{"compound": "double S vacancy on adjacent sites of one atomic plane in an isolated puckered GeS monolayer", "method": "rev-vdW-DF2", "remark": "such values missed their lab check", "trap level E_t − E_v (2+/+) [eV]": -0.58, "trap depth E_c − E_t (2+/+) [eV]": 2.23, "defect level ε(+2/+1) with respect to the vacuum level [eV]": -5.73}
{"compound": "single Au adatom on α-cristobalite SiO2(101) with 4.9 F per nm²", "system": "unreacted with the surface", "method": "PBEsol", "remark": "the same calculation in r2SCAN+rVV10 missed its lab check", "−E_ads, relative to the free atom (positive for stable adsorption) [eV]": 0.11}
{"compound": "skutterudite RhP3", "system": "r2SCAN-relaxed structure", "method": "r²SCAN + Boltzmann transport with a constant mean free path", "remark": "this method missed its lab check; its Fermi surface is small, so slight doping could change this greatly; the mean Hall coefficient's sign depends on the scattering that is assumed; the bands' parts of the mean Hall coefficient nearly cancel, so unequal scattering could change even its sign", "ordinary R_H at 295 K (low-field limit, negative if electron-like) [×10⁻¹⁰ m³/C]": -78.3}
{"compound": "O4 Si1 Zr1", "space_group": "I4_1/amd, No. 141", "system": "P_{Si} defect, ground-state configuration in each charge state", "method": "r2SCAN", "remark": "not checked against measurements", "minimum principal component of the elastic dipole tensor, charge state -1, Fermi level at the valence band maximum (positive for expansion) [eV]": 5.1, "intermediate principal double-force moment of the defect (elastic dipole, positive = expansive), charge -1, Fermi level at the top of the valence band [eV]": 5.7, "largest principal value of the elastic dipole tensor in charge state -1 with the Fermi level at the VBM (positive for lattice expansion) [eV]": 13.9}